crystal, method, remark, "ΔE_seg (reference: most stable solute site in bulk Cu, negative = segregation favored) [eV]"
migration of Ti along a Σ3 [1-10](112) symmetric tilt grain boundary in fcc-Cu, DFT-PBEsol, the same calculation in r2SCAN missed its lab check, -0.20